With DFT-PBE, we obtain for the Ag-In-Sn compound AgInSn (#8) (+2% equibiaxial strain in (010), other strain components zero) (remark: doubtful) a mean Fermi velocity of 9.584 10⁵ m/s and an energy relative to the unstrained cell of 5.121 meV/atom.
Measurements on NbN (ε, hexagonal, P63/mmc) find a formation enthalpy of -234 kJ/mol. With DFT-PBE, we obtain for anti-NiAs-type NbN (P63/mmc starting geometry) an energy of formation of -1.15 eV per atom.
Calculations on WMo2O6 (P3m1) with DFT-PBE (remark: doubtful: it includes the strain energy of another functional's geometry) yield an energy of formation of -1.88 eV per atom.
With SevenNet-l3i5 (machine-learned potential), we obtain for GeSnO4 (#65) (uniaxially strained by +3% along [010], zero transverse strain) a lowest optical phonon at the zone centre (negative if imaginary) of 129.5 cm⁻¹.
Calculations on GeZrO3 (#38) (external pressure of 1.5 GPa) with HSE03 yield a computed smallest direct gap of 3.864 eV.
With DFT-PBE, we obtain for the Ag-Al compound AgAl3 (#123) (remark: without LO-TO splitting) a top optical phonon of 285 cm⁻¹.
With DFT-HSE06, we obtain for a sheet of InSbTe3 (on the lattice of BiSbTe3) (remark: doubtful) an electron affinity of 4.40 eV.
Calculations on Be2Si (Fm-3m) (+1% biaxial strain in the (001) plane) with DFT (LDA) yield a computed band gap of 0.00 eV.